Zn2PN3 [Cmc21] by hybrid DFT (HSE06) => calculated min. direct gap 4.85 eV
cubic Au3 Bi4 La3 [I-43d, #220] by hybrid DFT (HSE06) => calculated min. direct gap 0.79 eV, ρ_calc 11.02 g/cm3, formation energy ΔE_cp relative to the most competing phases -74 meV atom⁻¹
CaGa2O4 [P21/c] by hybrid DFT (HSE06) => calculated min. direct gap 4.87 eV, ρ_calc 4.32 g/cm3, formation energy ΔE_cp relative to the most competing phases 3 meV atom⁻¹
orthorhombic MgIn2O4 (magnesium indium oxide) [Pnma, #62] by hybrid DFT (HSE06) => calculated min. direct gap 3.00 eV
tetragonal Be1 Te2 Zn1 [P-4m2, #115] by hybrid DFT (HSE06) => calculated min. direct gap 2.83 eV, ρ_calc 5.36 g/cm3, formation energy ΔE_cp relative to the most competing phases 26 meV atom⁻¹
Tb(SH)S [P21/m] by hybrid DFT (HSE06) (remark: 4f levels left out) => calculated min. direct gap 2.98 eV, calculated electronic band gap E_g with SOC included 2.97 eV
tetragonal TlGaTe2 (thallium gallium telluride) [I4/mcm, #140] by hybrid DFT (HSE06) => calculated min. direct gap 0.90 eV
Al2SiO5 [Pnnm] by hybrid DFT (HSE06) => calculated min. direct gap 6.85 eV; vs experiment: band gap 9.2 eV (andalusite, 300 K, normal-incidence specular reflectance)